{"formula": "Hf2ZrSi", "sg": "Cmcm", "xc": "r2SCAN meta-GGA", "interband contribution to ε_2 at 3 eV": 13, "interband contribution to ε_2 at 5 eV": 9.2}
{"formula": "Zr4BiAsP2", "sg": "P-6m2", "xc": "r2SCAN meta-GGA", "DOS at E_F [per eV per atom]": 0.24}
{"formula": "MnPt9Ga2", "sg": "P4/mmm", "xc": "r2SCAN meta-GGA", "logarithmic volume derivative of the magnetic moment": 0.60, "K [GPa]": 234}
{"formula": "monoclinic Ba₃SrAu", "sg": "Cm, #8", "xc": "r2SCAN meta-GGA", "44 component of the elastic stiffness tensor in Voigt notation [GPa]": 8.1, "55 component of the elastic stiffness tensor in Voigt notation [GPa]": 5.8, "66 component of the elastic stiffness tensor in Voigt notation [GPa]": 4.8, "15 component of the elastic stiffness tensor in Voigt notation [GPa]": -1.3, "25 component of the elastic stiffness tensor in Voigt notation [GPa]": -0.3, "35 component of the elastic stiffness tensor in Voigt notation [GPa]": 1.0}
{"formula": "monoclinic NaPb₂LaSe₄", "sg": "P2/m, #10", "xc": "r2SCAN+rVV10", "DOS effective mass m_d* of the conduction band [m_e]": 0.69, "effective conduction band density of states (300 K) [per cm³]": 1.4e+19, "energy separation to the next conduction band [eV]": 0.41, "hole effective mass m_h* [m_e]": 0.65, "density of states effective mass of holes [m_e]": 0.62, "effective valence band density of states (300 K) [per cm³]": 1.2e+19}
{"formula": "monoclinic TiTa₂Se₄", "sg": "C2/m, #12", "xc": "r2SCAN meta-GGA", "44 component of the elastic stiffness tensor in Voigt notation [GPa]": 67.4, "55 component of the elastic stiffness tensor in Voigt notation [GPa]": 52.8, "66 component of the elastic stiffness tensor in Voigt notation [GPa]": 49.2, "15 component of the elastic stiffness tensor in Voigt notation [GPa]": -11.8, "25 component of the elastic stiffness tensor in Voigt notation [GPa]": 18.9, "35 component of the elastic stiffness tensor in Voigt notation [GPa]": 4.4}
{"formula": "hexagonal La₆NiAl₂", "sg": "P6̄2m, #189", "xc": "r2SCAN meta-GGA", "mean atoms-in-molecules (AIM) charge on La [e]": 0.74, "mean atoms-in-molecules (AIM) charge on Ni [e]": -1.62, "mean atoms-in-molecules (AIM) charge on Al [e]": -1.43}
{"formula": "rhombohedral Y₂Ru₃Pt", "sg": "R3̄m, #166", "xc": "r2SCAN meta-GGA", "mean atoms-in-molecules (AIM) charge on Y [e]": 1.66, "mean atoms-in-molecules (AIM) charge on Ru [e]": -0.66, "mean atoms-in-molecules (AIM) charge on Pt [e]": -1.33}
{"formula": "rhombohedral InSnSb₂", "sg": "R3̄m, #166", "xc": "r2SCAN+rVV10", "L* value": 91, "a* (CIELAB colour)": -1, "yellowness (b*)": -1, "C* (CIELAB color)": 1}
{"formula": "trigonal Pt₂Ga₃", "sg": "P3̄m1, #164", "xc": "r2SCAN meta-GGA", "mean atoms-in-molecules (AIM) charge on Pt [e]": -1.14, "mean atoms-in-molecules (AIM) charge on Ga [e]": 0.76}
{"formula": "Tl2Np2ZrSe6", "sg": "C2/m", "xc": "r2SCAN+rVV10", "effective mass of electrons [m_e]": 0.50}
{"formula": "rhombohedral RbLuO₂", "sg": "R3̄m, #166", "xc": "r2SCAN shifted to the HSE06 gap", "direct absorption edge (α = 1 μm⁻¹) [eV]": 5.19, "calculated energy difference ΔE (absorption onset minus band gap) [eV]": 0.17, "direct absorption edge (α = 10 μm⁻¹) [eV]": 5.45, "589 nm absorption coefficient due to k-conserving transitions [per μm]": 0.00, "limiting efficiency of a 0.5-micrometre-thick solar cell based on the direct absorption spectrum [%]": 0.0}
{"formula": "orthorhombic Sr₂NiRhGa₄", "sg": "Amm2, #38", "xc": "r2SCAN meta-GGA", "closest Ni–Ga contact distance [angstrom]": 2.44, "closest Rh–Ga contact distance [angstrom]": 2.54, "closest Sr–Ni contact distance [angstrom]": 3.00, "closest Sr–Rh contact distance [angstrom]": 3.02}
{"formula": "tetragonal Ca₂Pd₉Bi", "sg": "P4/mmm, #123", "xc": "r2SCAN meta-GGA", "Pd 4d electron count per atom (filled states)": 9.5, "Pd 4d-band center vs. E_F (occupied states) [eV]": -2.35, "Bi 6s electron count per atom (filled states)": 1.8, "Bi 6s-band center vs. E_F (occupied states) [eV]": -11.12, "Bi 6p electron count per atom (filled states)": 2.9, "Bi 6p-band center vs. E_F (occupied states) [eV]": -4.69}
{"formula": "Mg3Au4In4", "sg": "Immm", "xc": "r2SCAN meta-GGA", "V/N [Å³ per atom]": 20.7}
{"formula": "trigonal Pt₂ScO₆", "sg": "P3̄1m, #162", "xc": "r2SCAN meta-GGA", "Pt 5d projected DOS at the Fermi level (states/eV per Pt atom)": 0.75, "Sc 3d projected DOS at the Fermi level (states/eV per Sc atom)": 0.063, "O 2p projected DOS at the Fermi level (states/eV per O atom)": 0.44}
{"formula": "cubic europium(II) telluride", "sg": "Pm3̄m, #221", "xc": "r2SCAN+U", "⟨μ_spin(Eu)⟩ including induced moments [μ_B]": 6.98}
{"formula": "orthorhombic LaNpN₃", "sg": "Pnma, #62", "xc": "r2SCAN meta-GGA", "DOS effective mass m_d* of the conduction band [m_e]": 1.8, "effective conduction band density of states (300 K) [per cm³]": 6.1e+19, "energy distance to the next-lowest conduction band with the same spin orientation [eV]": 0.00, "hole effective mass m_h* [m_e]": 2.1, "density of states effective mass of holes [m_e]": 2.7, "effective valence band density of states (300 K) [per cm³]": 1.1e+20}
{"formula": "rhombohedral In₆GeBr₈", "sg": "R3̄, #148", "xc": "r2SCAN+rVV10", "E_f [eV per atom]": -0.67}
{"formula": "C18H10Cl2N2O2", "sg": "P-1", "xc": "r2SCAN+rVV10", "E_f [eV per atom]": -0.13}
{"formula": "monoclinic C₈H₇ClO₂S", "sg": "P2₁/c, #14", "xc": "r2SCAN+rVV10", "closest H–O contact distance [angstrom]": 1.01, "closest C–H contact distance [angstrom]": 1.08, "closest C–O contact distance [angstrom]": 1.23, "d_NN(C–C) [angstrom]": 1.38, "closest C–Cl contact distance [angstrom]": 1.74, "closest C–S contact distance [angstrom]": 1.76}
{"formula": "triclinic vanadium trioxide", "sg": "P1̄, #2", "xc": "r2SCAN+U", "DOS effective mass m_d* of the conduction band [m_e]": 17, "effective conduction band density of states (300 K) [per cm³]": 1.8e+21, "energy distance to the next-lowest conduction band with the same spin orientation [eV]": 0.07, "hole effective mass m_h* [m_e]": 5.9, "density of states effective mass of holes [m_e]": 8.1, "effective valence band density of states (300 K) [per cm³]": 5.8e+20}
{"formula": "tetragonal TaNi₂B₂", "sg": "I4/mmm, #139", "xc": "r2SCAN meta-GGA", "intraband plasma frequency [eV]": 5.15, "Fermi-surface rms average of v_F [×10⁵ m/s]": 4.86, "bulk resistivity × electron mean free path [×10⁻¹⁶ Ω m²]": 10.3, "ω_p,min [eV]": 4.18, "maximum plasma energy ħω_p [eV]": 6.67, "product of resistivity and electron mean free path along the most favourable axis [×10⁻¹⁶ Ω m²]": 6.48}
{"formula": "CoZnSn", "sg": "P21/m", "xc": "r2SCAN meta-GGA", "intraband plasma frequency [eV]": 4.97, "Fermi-surface rms average of v_F [×10⁵ m/s]": 6.35, "bulk resistivity × electron mean free path [×10⁻¹⁶ Ω m²]": 15.0, "ω_p,min [eV]": 4.26, "maximum plasma energy ħω_p [eV]": 5.51, "product of resistivity and electron mean free path along the most favourable axis [×10⁻¹⁶ Ω m²]": 12.6}